DFT results

ordered InAs₀.₅Sb₀.₅ (100) [P4/nmm, No. 129] (8.5 Å film) was studied in GGA-PBEsol (remark: doubtful), where its density of states within about 0.2 eV of the Fermi level equals 0.377 states/eV per atom.
IrCo₂Pt (112̄0) [R3̄m, No. 166] (7.9 Å film) was studied in SOGGA, where its density of states within about 0.2 eV of the Fermi level equals 1.492 states/eV per atom, its spin polarisation near the Fermi level equals -34.54 % and its largest spin moment on one atom equals 1.975 μB.
Within LDA, a (010)-oriented film of FeCo₂B (about 10 Å thick, with Pd for the outermost Co) is found to have a density of states within about 0.2 eV of the Fermi level of 0.964 states/eV per atom, a spin polarisation near the Fermi level of -50.09 % and a largest spin moment on one atom of 2.207 μB.
Within r2SCAN+SOC, Sr₃In₄Ga₂ (010) [C2/m, No. 12] (9.7 Å film) is found to have a density of states within about 0.2 eV of the Fermi level of 0.606 states/eV per atom.
Within r²SCAN, the (001) surface of MgV5Ru6 [Immm] (12.6 Å film) is found to have a density of states within about 0.2 eV of the Fermi level of 0.816 states/eV per atom.
Within LDA, La2Pd6Zn [P-3m1] is found to have a density of states within about 0.2 eV of the Fermi level of 0.260 states/eV per atom.
Within HSE, V₃Mo (010) [Cmcm, No. 63] (4.2 Å film) is found to have a density of states within about 0.2 eV of the Fermi level of 1.102 states/eV per atom.
The (11-20) surface of CuZnTe2 [P3m1] (6.2 Å film) was studied in GGA-PBEsol, where its density of states within about 0.2 eV of the Fermi level equals 0.743 states/eV per atom.
Within SCAN+rVV10, Pt₃Pd₂Cu (101̄0) [P3̄m1, No. 164] (9.4 Å film) is found to have a density of states within about 0.2 eV of the Fermi level of 1.434 states/eV per atom.
Within r2SCAN+rVV10, the (11-20) surface of Ru3Ir2Ni [P3m1] (6.7 Å film) is found to have a density of states within about 0.2 eV of the Fermi level of 1.420 states/eV per atom.
Y₂ScGa₆ (101̄0) [P6/mmm, No. 191] (19.0 Å film) was studied in HISS, where its density of states within about 0.2 eV of the Fermi level equals 0.371 states/eV per atom.
LaRhNiAl₂ (100) [P4/nmm, No. 129] (6.4 Å film) was studied in HSE (remark: doubtful), where its density of states within about 0.2 eV of the Fermi level equals 0.549 states/eV per atom.
ordered Hf₀.₅Ti₀.₅NiSi (100) [Pmn2₁, No. 31] (3.7 Å film) was studied in GGA-PBEsol, where its density of states within about 0.2 eV of the Fermi level equals 0.833 states/eV per atom.
Within r²SCAN, NiSi₂P₃ [Imm2, No. 44] is found to have a density of states within about 0.2 eV of the Fermi level of 0.220 states/eV per atom.
The (110) surface of TiCo2Al3 [P4/mmm] (6.0 Å film) was studied in HSE, where its density of states within about 0.2 eV of the Fermi level equals 0.503 states/eV per atom.
Within GGA-PBEsol, Pt₂Au (0001) [P3̄m1, No. 164] (13.9 Å film) is found to have a density of states within about 0.2 eV of the Fermi level of 1.119 states/eV per atom.
Ti₃Ni₃Ge₂Si (101̄0) [P6̄2m, No. 189] (10.7 Å film) was studied in HSE12s, where its density of states within about 0.2 eV of the Fermi level equals 0.473 states/eV per atom.
The (101) surface of Ru2PtAl3 [P4/mmm] (11.4 Å film) was studied in r2SCAN+SOC (remark: doubtful), where its density of states within about 0.2 eV of the Fermi level equals 0.463 states/eV per atom.
Within HSE12, Hf₂NiZnN (100) [P4/nmm, No. 129] (8.5 Å film) is found to have a density of states within about 0.2 eV of the Fermi level of 0.238 states/eV per atom.
Within HSE, a (001)-oriented film of Fe₂Pt (about 11 Å thick) is found to have a density of states within about 0.2 eV of the Fermi level of 0.318 states/eV per atom, a spin polarisation near the Fermi level of -23.99 % and a largest spin moment on one atom of 3.450 μB.
The (010) surface of Hf3PTe3 [P21/m] (3.8 Å film) was studied in r2SCAN+SOC, where its density of states within about 0.2 eV of the Fermi level equals 0.566 states/eV per atom.
Within GGA-PBEsol, Co₂PdAl₃ (110) [P4/mmm, No. 123] (7.9 Å film) is found to have a density of states within about 0.2 eV of the Fermi level of 0.648 states/eV per atom, a spin polarisation near the Fermi level of -17.25 % and a largest spin moment on one atom of 0.680 μB.
Au₆Ag₅Sn (010) [C2/m, No. 12] (13.1 Å film) was studied in GGA-PBEsol, where its density of states within about 0.2 eV of the Fermi level equals 0.285 states/eV per atom.
Within GGA-PBEsol, TiAgAl₂ (110) [P4mm, No. 99] (6.3 Å film) is found to have a density of states within about 0.2 eV of the Fermi level of 0.752 states/eV per atom.